Compound	Space group	System	Method	Remark	Result
InGa5Te5Se	-	sheet, +2.25% biaxial strain in its plane	DFT-PBEsol	doubtful	electron affinity (EA) 4.03 eV
WSiC2	P3m1	+0.5% uniaxial strain along [11-20]	DFT (LDA)	-	calculated bandgap energy 0.00 eV
WMo3Se5Te3	P3m1	-	rev-vdW-DF2	-	formation energy from the elements -0.46 eV/atom
lanthanum lutetium oxide	P3m1	-	DFT-PBEsol	doubtful	CBM effective mass 1.17 m0
lead zirconate titanate 50/50	P4/mmm	Pmmm initial structure	DFT (r2SCAN)	-	formation energy from the elements -2.62 eV/atom
carborundum	P6̄m2	-	DFT-PBE	-	DOS near EF (about ±0.2 eV) 0.286 states/eV per atom; average electron speed at the Fermi level 10.74 10⁵ m/s; total energy with respect to the P63mc structure 1303 meV/atom
InGa₃N₂As₂	Pm	-	DFT-PBEsol	-	shortest bond length from Ga to its first coordination sphere 1.973 angstrom; longest Ga–neighbour distance in the first coordination sphere 2.054 angstrom
InAuO	Pma2	-	rev-vdW-DF2	-	calculated bandgap energy 0.00 eV